DFT results

compound	system	functional	remark	result
vacuum-separated HfO₂ (001) slab containing 6 cation planes and constructed from the non-centrosymmetric orthorhombic structure (space group Pca2_1)	polar axis c, at +3% biaxial strain, bare, faces named by its polarization as cut	r²SCAN+rVV10	not checked against measurements; the film left that phase as it relaxed, and what it became depends on the search	mean bond length of O bound to 2 cations (at the polarization's positive face) 1.97 Å; mean Bader charge of O bound to 2 cations (at the polarization's positive face) -1.21 e; mean bond length of O bound to 4 cations (at the polarization's positive face) 2.24 Å; mean Bader charge of O bound to 4 cations (at the polarization's positive face) -1.38 e
a free-standing (010) film of 2 cation layers cut from polar orthorhombic (Pca21) Hf0.5Zr0.5O2	polar axis c, Hf and Zr in alternate planes, bare	r²SCAN+rVV10	not checked against measurements; the film left that phase as it relaxed, and what it became depends on the search	mean bond length of O bound to 2 cations (at the surface) 1.96 Å; mean Bader charge of O bound to 2 cations (at the surface) -1.20 e; mean bond length of O bound to 4 cations (at the surface) 2.19 Å; mean Bader charge of O bound to 4 cations (at the surface) -1.36 e
a free-standing (111) film of 10 cation layers cut from polar orthorhombic (Pca21) ZrO2	polar axis c, bare	r²SCAN+rVV10	not checked against measurements	mean bond length of O bound to 2 cations (at the polarization's negative face) 2.00 Å; mean Bader charge of O bound to 2 cations (at the polarization's negative face) -1.25 e; mean bond length of O bound to 3 cations (at the polarization's negative face) 2.15 Å; mean Bader charge of O bound to 3 cations (at the polarization's negative face) -1.34 e; mean bond length of O bound to 4 cations (at the polarization's negative face) 2.21 Å; mean Bader charge of O bound to 4 cations (at the polarization's negative face) -1.34 e